Calculations on the Sb PKA in gallium antimonide (GaSb) in F-43m, #216 (PKA bonded to 4 Ga, 144-atom supercell, T = 0 K, recoil about 3° off [111] and 68° from the direction to a bonded neighbor, impact parameter 2.3 Å with the Ga atom 4.5 Å ahead) with r²SCAN molecular dynamics (remark: not checked against measurements; from the kinematics of one head-on collision with a free atom) yield a lowest H ion impact energy that can deliver the threshold recoil for any residual damage of 350 eV, a lowest He ion impact energy that can deliver the threshold recoil for any residual damage of 92.5 eV, a lowest B ion impact energy that can deliver the threshold recoil for any residual damage of 38.1 eV, a lowest F ion impact energy that can deliver the threshold recoil for any residual damage of 24.4 eV, a lowest Ar ion impact energy that can deliver the threshold recoil for any residual damage of 15.3 eV and a lowest As ion impact energy that can deliver the threshold recoil for any residual damage of 12.1 eV.
Calculations on an Ar interstitial in alpha-gallium oxide with DD-RSH-CAM yield an Ar–Ga nearest-neighbour bond length for charge +2 of 2.23 Å and an Ar–O nearest-neighbour bond length for charge 0 of 2.27 Å.
Calculations on an O vacancy with added H near the interface of amorphous Al2O3 on monolayer MoS2 (1.5 Å into the amorphous Al2O3 from interface 1) with HSE06+D3(BJ) (remark: one site in one model; includes a wider rearrangement of the stack; a lower structure may be missing; the passivant doesn't stay bonded at the defect; an unsure charge correction; its depth differs with its charge; not checked against measurements) yield a binding energy (positive if bound) relative to interstitial H 6.5 Å into the amorphous Al2O3 (Fermi level at the VBM of monolayer MoS2) of 0.04 eV and a binding energy (positive if bound) relative to interstitial H 6.5 Å into the amorphous Al2O3 (Fermi level at mid-gap of monolayer MoS2) of 0.04 eV.
With rev-vdW-DF2//r²SCAN+rVV10, we obtain for the removal of one surface atom as ZrBr4(g) on rearranged form of bare monoclinic ZrO2(001), after adsorbing 5.6 HBr per nm² (1.07 nm² cell) (remark: not checked against measurements; a rebuilt layer, which a real surface needn't reach; an upper bound) a minimum removal energy over the sites sampled, any ligands coming from the surface of 3.33 eV.